Simulation summary

r2SCAN+rVV10 predicts that the band of the antisymmetric deformation of CH3 bonded to Si (6 modes per cell) at the reacting site after the step O-H* + SiMe3(NMe2) → O-SiMe3* + HNMe2 on Q³ α-cristobalite SiO2(101) surface (4.9 SiOH nm⁻²) (1.6 nm² cell) (remark: not checked against measurements; the product may have lower forms) has an integrated IR absorption intensity per cell, polarised along the surface normal of 8.4 km/mol.
PBEsol gives the band of the antisymmetric C-H stretch of CH2 bonded to C and N (2 modes per cell) at the reacting site before the step O-H* + O-SiH2(NEt2)* → (O)2SiH2* + HNEt2 (earlier: SiH2(NEt2)2 binds at O-H and loses NEt2 as HNEt2) on a-InGaZnO4 surface at a coverage of 6.9 OH/nm² (1.2 nm² cell) (remark: not checked against measurements; one small patch, and a learned potential made the glass) an integrated IR absorption intensity per cell, polarised along the surface normal of 5.4 km/mol.
rev-vdW-DF2 predicts that the band of the C-C stretch of CH bonded to two C and Ru (the lower in wavenumber of 2 such; one mode per cell) at the reacting site after the step RuCp2 → Ru(C5H5)* + C5H5* on pristine Mo(110) slab (1.1 nm² cell) (remark: not checked against measurements; the product may have lower forms) has an integrated IR absorption intensity per cell, polarised along the surface normal of 2.4 km/mol.
PBEsol gives the band of the O-H stretch of hydrogen-bonded OH bonded to two Hf (the higher in wavenumber of 2 such; one mode per cell) at the reacting site after the step N-H* + HfCl4 → N-HfCl3* + HCl on aminated m-HfO2(001) carrying 3.8 μ2-NH2 and 3.8 μ2-OH per nm² (1.1 nm² cell) (remark: not checked against measurements; the product may have lower forms; rough, from few k-points) an absolute IR intensity A per cell (E ∥ surface, both directions summed) of 3100 km/mol.
r2SCAN+rVV10 gives the band of the Si-N stretch of NH2 bonded to Si (mixed with the motion of the slab's own bonds; one mode per cell) at the reacting site after the step N-H* + SiMe3(NMe2) → N-SiMe3* + HNMe2 on β-Si3N4(10-10) with 4.5 NH2 and 4.5 NH per nm² (1.3 nm² cell) (remark: not checked against measurements; the product may have lower forms) an integrated IR absorption intensity per cell, polarised along the surface normal of 9.0 km/mol.
r2SCAN+rVV10 gives the band of the rock of CH3 bonded to N (mixed with the antisymmetric N-C stretch of CH3 bonded to N; the 3rd highest in wavenumber of 4 such; one mode per cell) at the reacting site after the step Hf(NMe2)4 → Hf(NMe2)3* + NMe2* on pristine Ru(0001) slab (1.0 nm² cell) (remark: not checked against measurements; the product may have lower forms) an integrated IR absorption intensity per cell, polarised along the surface normal of 0.0 km/mol.
r2SCAN+rVV10 gives the band of the skeletal bend at C bonded to two C and O (mixed with the rock of CH3 bonded to C; C-C stretch of CH bonded to two C; the highest in wavenumber of 4 such; 2 modes per cell) at the reacting site after the step Si-H* + Ir(acac)3 → Si-Ir(acac)2* + Hacac on Si(100)-(2×1), with one H on each dimer atom (1.2 nm² cell) (remark: not checked against measurements; the product may have lower forms) an integrated IR absorption intensity per cell, polarised along the surface normal of 0.0 km/mol.
PBEsol gives the band of the rock of CH3 bonded to Ir (2 modes per cell) at the reacting site after the step SiMe3* → SiMe2* + Me* (earlier: SiMe3(NMe2) dissociates at its bond to NMe2) on pristine Ir(111) slab (1.0 nm² cell) (remark: not checked against measurements; the product may have lower forms) an integrated IR absorption intensity per cell, polarised along the surface normal of 0.2 km/mol.
rev-vdW-DF2 predicts that the band of the C-C stretch of CH bonded to two C (mixed with the antisymmetric deformation of CH3 bonded to C; bend of CH bonded to two C; the lower in wavenumber of 2 such; one mode per cell) at the reacting site after the step O-H* + Hf(MeCp)2Me(OMe) → O-Hf(MeCp)2(OMe)* + CH4 on hydroxyl-covered (0001) face of alpha-Al2O3 with 15.3 bridged OH groups/nm² (1.4 nm² cell) (remark: not checked against measurements; the product may have lower forms) has an integrated IR absorption intensity per cell, polarised along the surface normal of 0.0 km/mol.
r2SCAN+rVV10 gives the band of the symmetric N-C stretch of CH3 bonded to N (one mode per cell) at the reacting site after the step SiMe3(NMe2) → SiMe3* + NMe2* on adsorbate-free β-Ga2O3(010) surface (1.4 nm² cell) (remark: not checked against measurements; the product may have lower forms) an integrated IR absorption intensity per cell, polarised along the surface normal of 37 km/mol.